Calculated properties

At the r²SCAN+rVV10 level, CeCsS₂Cl (space group #11) shows a Cl-site V_zz of 3.27 ×10²¹ V/m², an EFG asymmetry parameter η at the Cl site of 0.76, an absolute value of eQV_zz/h at the chlorine nucleus of 6.46 MHz and a highest Cl NQR frequency of 3.53 MHz.
According to r²SCAN+rVV10, BiSbOSe₂ (space group #129) has a Bi-site V_zz of -5.51 ×10²¹ V/m², an EFG asymmetry parameter η at the Bi site of 0.00, an absolute value of eQV_zz/h at the bismuth nucleus of 56.2 MHz, a highest Bi NQR frequency of 9.36 MHz, a Sb-site V_zz of -12.1 ×10²¹ V/m² and an EFG asymmetry parameter η at the Sb site of 0.00.
According to DFT-r2SCAN, ZnCd₂PbF₈ (space group #10) has a Pb-site V_zz of 17.5 ×10²¹ V/m², an EFG asymmetry parameter η at the Pb site of 0.13, a Cd-site V_zz of 5.71 ×10²¹ V/m², an EFG asymmetry parameter η at the Cd site of 0.14, a Zn-site V_zz of 1.44 ×10²¹ V/m² and an EFG asymmetry parameter η at the Zn site of 0.53.
At the DFT-r2SCAN level, MgMnRhCu (space group I-4m2) shows a Mg-site V_zz of -0.21 ×10²¹ V/m², an EFG asymmetry parameter η at the Mg site of 0.00, an absolute value of eQV_zz/h at the magnesium nucleus of 1.01 MHz, a highest Mg NQR frequency of 0.303 MHz, a Mn-site V_zz of -1.34 ×10²¹ V/m² and an EFG asymmetry parameter η at the Mn site of 0.00.
According to r²SCAN+rVV10, IrAgTe₄ (space group #10) has an Ag-site V_zz of 10.1 ×10²¹ V/m² and an EFG asymmetry parameter η at the Ag site of 0.20.
According to DFT-r2SCAN, Sn₈RuLa₄ (space group #25) has a Ru-site V_zz of -2.94 ×10²¹ V/m², an EFG asymmetry parameter η at the Ru site of 0.22, an absolute value of eQV_zz/h at the ruthenium nucleus of 32.7 MHz and a highest Ru NQR frequency of 9.72 MHz.
At the DFT-r2SCAN level, Rh₃HfLa₂As₄ (space group #115) shows a La-site V_zz of -0.57 ×10²¹ V/m², an EFG asymmetry parameter η at the La site of 0.54, an absolute value of eQV_zz/h at the lanthanum nucleus of 2.83 MHz, a highest La NQR frequency of 0.589 MHz, a Hf-site V_zz of 9.15 ×10²¹ V/m² and an EFG asymmetry parameter η at the Hf site of 0.00.
At the r²SCAN+rVV10 level, La₄Sb₂PSe (space group #10) shows a P-site V_zz of -0.50 ×10²¹ V/m², an EFG asymmetry parameter η at the P site of 0.60, a Se-site V_zz of -1.97 ×10²¹ V/m² and an EFG asymmetry parameter η at the Se site of 0.52.